Computed values

Formula	Symmetry	Case	Functional	Remark	Result	experiment
moganite (SiO₂)	-	(001) facet, slab thickness = 3.4 Å	BKS (force field)	doubtful	surface energy per unit area 1.89 J m-2	SiO2 (amorphous): mean surface energy = 0.259 J/m² (296 K, surface enthalpy, dried precipitated silica gel, heat of solution calorimetry)
Bi3SbTe6	Pm	-	PET-MAD-S 1.6+D3(BJ) (machine-learned potential)	-	E_form -0.26 eV/atom	-
holmium scandium antimonide (HoScSb₂)	R-3m	-	MACE-MPA-0 (machine-learned potential)	-	c44 52.22 GPa; Hill-averaged Poisson ratio 0.243; longitudinal sound velocity v_l (polycrystalline) 4.109 km/s; speed of sound (shear waves, polycrystal) 2.393 km/s; Debye characteristic temperature from elastic data 262.1 K	-
tantalum chromium silicide (Ta₂CrSi₆)	C222	(001) facet, slab thickness = 6.5 Å	MACE-MPA-0 (machine-learned potential)	-	surface energy per unit area 1.93 J m-2	-
Co-Fe compound CoFe	Cmmm	(010) facet, slab thickness = 15.9 Å	PBEsol	-	surface energy per unit area 2.63 J m-2	-
B2NP	R3m	(11-20) surface, 5.8 Å film	LDA	-	surface energy per unit area 0.38 J m-2	-
ordered Al₀.₈₇₅In₀.₁₂₅P₀.₅As₀.₂₅Sb₀.₂₅	Cm	-	PBE	doubtful: it includes the strain energy of another functional's geometry	E_form -0.39 eV/atom	-
ordered Sn₀.₂₅Si₀.₇₅O₂	P2/m	Sb substituting for Si (SbSi) (site 2 of 2), 1/12 substitution	optB88-vdW	doubtful: it includes the strain energy of another functional's geometry	substitutional energy 5.86 eV	-
ordered Ga₀.₆Al₀.₄P₀.₄As₀.₆	R3m	neutral H interstitial (Hᵢ), 30-atom simulation cell, with respect to the elemental phases	PBE	-	formation enthalpy 1.82 eV	-
gold iron selenide (AuFeSe₂)	R3m	(11-20) facet, slab thickness = 4.1 Å	PBE	-	calculated band gap 0.00 eV	-
ordered Ge₀.₁Si₀.₉	R3m	neutral Ge-on-Si antisite (GeSi) (site 3 of 9), supercell of 30 atoms	PBEsol	-	mean radial shift ⟨Δr⟩ of the defect's first neighbours (negative if inward) 0.038 Å; maximum atomic displacement in the host lattice 0.040 Å	-
ordered PtS₀.₂₅Se₁.₇₅	Pm	2D sheet, layer count 2	PBEsol	doubtful	E_vac − E_CBM 4.53 eV	-